Compound, Case, Method, Remark, Result
the gas-phase protolysis Ni(CH2CHCH2)Cp + CH3OH → Ni(CH2CHCH2)(CH3O) + CpH, -, ωB97X-D3(BJ), -, ΔS_rxn at 298 K and 1 bar 24.7 J/(mol K); zero-point energy correction to the reaction enthalpy -3.1 kJ/mol
joint attack of HF and H3O⁺ on Si(OH)3-OAl(OH)2(H2O) (a cluster representing aluminum silicate) that breaks the Si–O bond in water, "3 further explicit waters, etchant at 1 mol/L, its parts already together, associative path", LC-ωPBE-D3(BJ)/SMD//B3LYP-D4, "this method missed its lab check; the change with temperature is unreliable; the metal has fewer neighbors than in many solids, so may react far more easily than its film; the metal may hold too few waters; forms with a further bridge, which can be much lower, were left out", log10 of the Eyring rate constant per bond (s⁻¹) at 80 °C and 1 M preassociated etchant 4.0
reduced-density amorphous InGaZnO4 (ρ = 4.75 g cm⁻³), "Zn atom (bonded to 3 O at 1.86 to 1.87 Å), defect-free, quenched sample 1", DFT (r2SCAN), such values missed their lab check; a learned potential made the glass, QCC C_Q for Zn-67 57.3 MHz; asymmetry ηQ of the quadrupole coupling tensor 0.10
HCHO on Si(100)-(2×1) bearing an OH–H pair on every dimer in the same-side (non-alternating) arrangement along the row, "coverage 0.85 per nm², reacted: its O on 1 Si, its C on 1 Si, inserted into a surface bond, and in the surface 1 Si-Si bond opened", r²SCAN+rVV10, not checked against measurements; other products may be lower, adsorption energy of the reacted state relative to the gas-phase molecule (negative if exothermic) -2.08 eV